- cubic Zn2Si (Fm-3m): r²SCAN+D4 density of states within about 0.2 eV of the Fermi energy 0.188 states/eV per atom, mean Fermi velocity ⟨v_F⟩ 10.21 10⁵ m/s